Computed values

amorphous indium gallium oxide with an atomic In:Ga ratio of 1:5, O atom (bonded to 1 In and 2 Ga; to 3 Ga without the defect; 2.73 Å from the defect) at an O vacancy holding one H (charge +1; as H on metal; the missing O was bonded to 1 In and 2 Ga; nearest metals Ga at 1.8 Å, In at 2.3 Å, Ga at 3.0 Å, Ga at 3.6 Å and Ga at 3.7 Å)
functional: LAK on r2SCAN geometries
remark: such values missed their lab check; a learned potential made the glass; includes a lasting rearrangement of the glass; the sign means little, as η is near 1
¹⁷O QCC (C_Q): 5.34 MHz

amorphous indium gallium zinc oxide with an atomic ratio of In:Ga:Zn = 1:4:1, O atom (bonded to 2 Ga and 1 Zn; to 2 Ga and 2 Zn without the defect; 2.92 Å from the defect) at an O vacancy (charge 0; the missing O was bonded to 1 Ga and 2 Zn; nearest metals Zn at 1.5 Å, Ga at 1.7 Å, Zn at 1.9 Å, Ga at 3.2 Å and In at 3.6 Å)
functional: LAK on r2SCAN geometries
remark: such values missed their lab check; a learned potential made the glass; includes a lasting rearrangement of the glass
¹⁷O QCC (C_Q): 4.58 MHz

amorphous gallium zinc oxide with an atomic Ga:Zn ratio of 1:1, O atom (bonded to 3 Ga; 3.12 Å from the defect) at an O vacancy holding one H (charge -1; as H on metal; the missing O was bonded to 2 Ga and 1 Zn; nearest metals Zn at 1.7 Å, Ga at 1.9 Å, Zn at 2.5 Å, Zn at 3.0 Å and Ga at 3.1 Å)
functional: LAK on r2SCAN geometries
remark: such values missed their lab check; a learned potential made the glass; metals trap two of the electrons; includes a lasting rearrangement of the glass
¹⁷O QCC (C_Q): 4.48 MHz

amorphous gallium zinc oxide with an atomic Ga:Zn ratio of 5:1, O atom (bonded to 2 Ga and 1 Zn; 3.67 Å from the defect) at interstitial H (charge -1; as H on metal; nearest metals Ga at 1.6 Å, Ga at 2.3 Å, Ga at 2.8 Å, Ga at 2.9 Å and Zn at 3.0 Å)
functional: HSE06 on r2SCAN geometries
remark: such values missed their lab check; a learned potential made the glass; usually not the lowest form at this charge
¹⁷O QCC (C_Q): 5.28 MHz

amorphous In-Ga-Zn oxide (In:Ga:Zn = 2:1:1), O atom (bonded to 1 Ga and 2 Zn; 3.14 Å from the defect) at interstitial H (charge +1; as a hydroxyl; nearest metals Ga at 2.4 Å, Ga at 2.6 Å, Ga at 2.8 Å, In at 3.1 Å and Zn at 3.1 Å)
functional: HSE06 on r2SCAN geometries
remark: such values missed their lab check; a learned potential made the glass
¹⁷O QCC (C_Q): 5.39 MHz

amorphous In-Ga-Zn oxide (In:Ga:Zn = 3:2:1), O atom (bonded to 2 In and 2 Ga at 1.88 to 2.45 Å), defect-free, quenched sample 4
functional: r2SCAN
remark: such values missed their lab check; a learned potential made the glass
¹⁷O QCC (C_Q): 2.63 MHz
electric field gradient asymmetry parameter: 0.39

amorphous In-Ga-Zn oxide (In:Ga:Zn = 10:1:1), O atom (bonded to 2 In and 1 Ga at 1.84 to 2.17 Å), defect-free, quenched sample 7
functional: HSE06 on r2SCAN geometries
remark: such values missed their lab check; a learned potential made the glass
¹⁷O QCC (C_Q): 5.69 MHz

amorphous indium zinc oxide with an atomic In:Zn ratio of 1:2, O atom (bonded to 2 In and 1 Zn; 3.02 Å from the defect) at an O vacancy (charge +2; the missing O was bonded to 2 In and 2 Zn; nearest metals Zn at 2.2 Å, In at 2.5 Å, In at 2.6 Å, Zn at 2.7 Å and Zn at 3.1 Å)
functional: HSE06 on r2SCAN geometries
remark: such values missed their lab check; a learned potential made the glass
¹⁷O QCC (C_Q): 4.65 MHz

amorphous Ga2O3, O atom (bonded to 3 Ga; 2.45 Å from the defect) (the higher in coupling of 2 such) at interstitial H (charge -1; as a hydroxyl; nearest metals Ga at 2.5 Å, Ga at 2.6 Å, Ga at 3.1 Å, Ga at 3.1 Å and Ga at 3.2 Å)
functional: r2SCAN
remark: such values missed their lab check; a learned potential made the glass; metals trap two of the electrons; includes a lasting rearrangement of the glass
¹⁷O QCC (C_Q): 6.84 MHz
electric field gradient asymmetry parameter: 0.25

amorphous indium gallium oxide with an atomic In:Ga ratio of 2:1, O atom (bonded to 3 In; 3.74 Å from the defect) at interstitial H (charge +1; as a hydroxyl; nearest metals In at 2.3 Å, Ga at 2.4 Å, Ga at 2.7 Å, In at 3.0 Å and In at 3.2 Å)
functional: HSE06 on r2SCAN geometries
remark: such values missed their lab check; a learned potential made the glass
¹⁷O QCC (C_Q): 5.13 MHz

amorphous In-Zn oxide (In:Zn = 5:1), O atom (bonded to 3 In and 1 Zn at 2.07 to 2.33 Å), defect-free, quenched sample 3
functional: r2SCAN
remark: such values missed their lab check; a learned potential made the glass
¹⁷O QCC (C_Q): -1.97 MHz
electric field gradient asymmetry parameter: 0.68

amorphous In-Zn oxide (In:Zn = 1:3), O atom (bonded to 4 Zn at 1.91 to 2.01 Å), defect-free, quenched sample 7
functional: HSE06 on r2SCAN geometries
remark: such values missed their lab check; a learned potential made the glass
¹⁷O QCC (C_Q): -2.08 MHz

amorphous gallium zinc oxide with an atomic Ga:Zn ratio of 2:1, O atom (bonded to 3 Ga; 3.26 Å from the defect) at an O vacancy (charge +2; the missing O was bonded to 2 Ga and 1 Zn; nearest metals Ga at 1.9 Å, Ga at 2.1 Å, Zn at 2.5 Å, Ga at 3.4 Å and Ga at 3.5 Å)
functional: HSE06 on r2SCAN geometries
remark: such values missed their lab check; a learned potential made the glass
¹⁷O QCC (C_Q): 5.23 MHz

amorphous indium gallium zinc oxide with an atomic ratio of In:Ga:Zn = 2:3:1, O atom (bonded to 2 In, 1 Ga and 1 Zn; 3.62 Å from the defect) at interstitial H (charge -1; as a hydroxyl; nearest metals Ga at 2.4 Å, Zn at 2.6 Å, In at 2.8 Å, Ga at 3.0 Å and Ga at 3.1 Å)
functional: HSE06 on r2SCAN geometries
remark: such values missed their lab check; a learned potential made the glass; metals trap two of the electrons, and in HSE06 such forms are almost never as stable as charge +1; includes a lasting rearrangement of the glass
¹⁷O QCC (C_Q): 3.67 MHz

amorphous In-Zn oxide (In:Zn = 2:1), O atom (bonded to 4 In; 2.76 Å from the defect) at an O vacancy with one H 2.7 Å away (charge -1; as H on metal; the missing O was bonded to 3 In and 1 Zn; the metals nearest to the vacant site are In at 1.5 Å, In at 2.1 Å, Zn at 2.2 Å, In at 2.4 Å and In at 3.7 Å)
functional: LAK on r2SCAN geometries
remark: such values missed their lab check; a learned potential made the glass; it may ionize in a larger cell; metals trap two of the electrons, and in HSE06 such forms are almost never as stable as charge +1
¹⁷O QCC (C_Q): 1.81 MHz

amorphous indium gallium oxide with an atomic In:Ga ratio of 1:1, O atom (bonded to 2 In and 2 Ga; to 1 In and 2 Ga without the defect; 3.36 Å from the defect) at interstitial H (charge -1; as H on metal; nearest metals Ga at 1.6 Å, In at 2.0 Å, Ga at 2.7 Å, In at 2.7 Å and Ga at 3.3 Å)
functional: r2SCAN
remark: such values missed their lab check; a learned potential made the glass; usually not the lowest form at this charge
¹⁷O QCC (C_Q): 4.48 MHz
electric field gradient asymmetry parameter: 0.52